Calculated properties

one Pd atom on free-standing monolayer 1H-MoS2 with one Mo vacancy; r2SCAN+rVV10 (remark: not checked against measurements; leaving the opening costs more); trans-sheet penetration energy barrier measured from the deepest adsorption or binding site: 0.54 eV
missing O atom with H added, near the boundary of amorphous HfO2 on amorphous InGa3Zn2O8, distance from interface 2 into the amorphous InGa3Zn2O8: 0.7 Å; HSE06 (remark: one site in one model; one charge is only metastable; the glass itself may hold the carrier; the passivant doesn't stay bonded at the defect; a nearby site is lower; a lower state of another sort isn't counted; includes a wider rearrangement of the stack; its depth differs with its charge; this method missed its lab check); ε(+3/+1) − E_VBM, a-InGa3Zn2O8: 2.93 eV